DFT results

At the r²SCAN level, a Ga atom (neighbours O at 1.84, 1.85, 1.88 and 1.89 Å; nearest metal In at 3.18 Å; 4.6 Å from the defect) at an O vacancy with one H 2.1 Å away (charge 0; as H on metal; the missing O was bonded to 3 Ga; the metals nearest to the vacant site are Ga at 1.7 Å, Ga at 2.2 Å, Ga at 2.4 Å, Ga at 3.2 Å and Ga at 3.4 Å) in indium gallium oxide (amorphous, 1 In per 5 Ga) (remark: not checked against measurements; a learned potential made the glass; this method's Ga and In couplings were 30 to 70% too small in two measured radicals; the isotropic part lacks core polarization; this form is never the stable one in HSE06) shows a Fermi contact term of the ⁶⁹Ga nucleus of 57.9 MHz, a smallest-magnitude ⁶⁹Ga A-tensor principal value of 55.6 MHz, a ⁶⁹Ga hyperfine principal value (intermediate in magnitude) of 56.4 MHz and a ⁶⁹Ga hyperfine principal value (largest in magnitude) of 61.6 MHz. According to r²SCAN, the vacancy–Li complex (V_N–Li_Ga) in wurtzite GaN in P63mc (q = -1) (remark: the vacancy's electrons may be shared out unevenly) has a ⟨q_Bader⟩ over 3 N atoms at 2.4 Å from the defect centre of -1.67 e, a net atomic charge from Bader analysis for one Ga atom 2.4 Å from the center of the defect of 1.19 e, a ⟨q_Bader⟩ over 2 Ga atoms at 2.5 Å from the defect centre of 1.19 e, a ⟨q_Bader⟩ over 5 Ga atoms at 3.3 Å from the defect centre of 1.61 e, a ⟨q_Bader⟩ over 5 N atoms at 3.3 Å from the defect centre of -1.60 e and a ⟨q_Bader⟩ over 3 Ga atoms at 3.9 Å from the defect centre of 1.60 e. According to ωB97M-V/SMD//B3LYP-D4, the first intermediate in the aqueous cleavage of the Si-Si bond of Si(SiH3)F2-SiH3 (a cluster model of silicon) by F⁻ (2 further explicit waters, etchant at 1 mol/L, associative path; at this point: adduct) has a bond order (Wiberg) of the Si–Si linkage to the departing fragment of 0.92, an IAO-derived charge of the silicon center of 1.22 e and a charge of the departing Si atom in the intrinsic atomic orbital basis of 0.32 e. According to r²SCAN+rVV10//rev-vdW-DF2, the reaction Rh(EtCp)(chd)* → Rh(cyclo[CH2CHCHCHCHCH])(EtCp)* + H* on Rh(211) precovered with 1.1 (EtCp) per nm² (1.78 nm² cell, chd: 1,3-cyclohexadiene) (remark: the same calculation in rev-vdW-DF2 missed its lab check on clean surfaces' barriers; the slab's lower magnetic state isn't used) has an apparent activation barrier, referenced to the gas-phase reactant of -3.23 eV and an E_TS(covered) − E_TS(clean), both relative to the gas phase of 0.45 eV. According to B2GP-PLYP-D3(BJ)//ωB97X-D3(BJ), the gas-phase dissociative ionization e⁻ + V(NtBu)F3 → VF3⁺ + NtBu + 2 e⁻ (remark: not checked against measurements; the double hybrid and the other functionals disagree) has a thermochemical threshold at 0 K of 14.76 eV. At the r²SCAN on HSE06 geometries level, the Na–Ge complex (Na_i–Ge_Si) in quartz (SiO2) in P3221 (charge 0, spin 1/2, about C1 symmetry, nucleus: Si with 4 O at 1.60 to 1.63 Å, 3.06 Å from the atom with the most spin) (remark: this charge is never the stable one; the isotropic part lacks core polarization) shows an isotropic hyperfine constant a(²⁹Si) of 7.37 MHz and a ²⁹Si anisotropic HFCC A_aniso (A∥ = A_iso + 2A_aniso) of -0.71 MHz. At the rev-vdW-DF2 level, the reaction SiH2Cl2* → SiHCl2* + H* on Ni-terminated δ-Ni2Si(100) (axes b < a < c) precovered with 5.7 Cl per nm² (1.05 nm² cell) (remark: not checked against measurements; the layer rearranges into a higher form than its reference, and a lower one may exist) shows a ΔE of reaction with adsorbates at infinite separation of -0.19 eV. At the PBEsol on r²SCAN+rVV10 geometries level, perovskite SrZrO3 with 1 Ta for Zr and 1 N for O in 8 formula units (lowest arrangement found, stress-free, space group P1, pseudocubic axes a ≤ b ≤ c) (remark: not checked against measurements) shows a mean Born dynamical charge of tantalum in the a direction of 6.48 e, a mean Ta BEC along b of 6.41 e, a mean cc component of the Born effective charge tensor of Ta of 7.39 e, a mean Born dynamical charge of oxygen in the a direction of -2.88 e, a mean O BEC along b of -2.89 e and a mean cc component of the Born effective charge tensor of O of -2.79 e. According to r²SCAN, I bound to the Ir vacancy in IrSi in Pnma (I neighbouring 6 Si and 4 Ir, vacancy creation included, I from HI precursor giving off H2, Ir removed to its elemental phase) (remark: not checked against measurements) has an energy of solution ΔE_sol (ZPE not included) of 5.72 eV and a zero-point-corrected energy of solution ΔE_sol of 5.74 eV. According to r²SCAN+rVV10, the etch step *Ti + *OH + HF(g) → *Ti-F + H2O(g) (HF turning OH into H2O, with its F going to Ti) on hydroxylated tetragonal SrTiO3(001), SrO-ended, with 3.3 OH that bridge two Sr and 3.3 lattice OH per nm² (1.21 nm² cell) (remark: the surface is metastable, as it has a lower form) has a length of the Ti–F bond formed in the reaction, in the product geometry of 2.12 Å. At the r²SCAN+rVV10 level, a single W adatom on the Cu_0.75Si_0.25 top layer of Cu(111) (remark: functionals disagree on its spin; the added element's arrangement is assumed) shows a d_min(adatom–Si) at the lowest-energy adsorption site of 2.28 Å, an adatom height at the lowest-energy site, relative to the outermost atom of the clean surface of 1.56 Å, a QTAIM (Bader) charge at the minimum-energy site of -0.18 e and an absolute value of the Hirshfeld-projected spin moment on the adatom, most stable site of 1.93 μ_B. At the r²SCAN level, Mo on an Al site at the Σ5 (310)[001] symmetric tilt grain boundary of θ-phase CuAl2 (one solute per 0.91 nm² of boundary area) (remark: not checked against measurements) shows a Rice-Wang strengthening energy per solute atom (positive = strengthening, negative = embrittling), solute in its most stable site on either fracture surface of 0.24 eV, a change in the Griffith work of interfacial separation due to the solute (most stable site on either fracture surface) of 0.04 J/m^2 and a surface binding energy of the solute with respect to a substitutional site in bulk CuAl2, most stable site on either fracture surface, negative for binding of -0.32 eV.